MACE-MPA-0+D3(BJ) (machine-learned potential) predicts that MgCdSn4O6 (space group Pm) has a lowest Γ-point phonon frequency excluding acoustic modes (imaginary reported as negative) of 41.79 1/cm.

HISS gives Cd9Li (space group Pmmm) a volume of 21 Å^3/atom.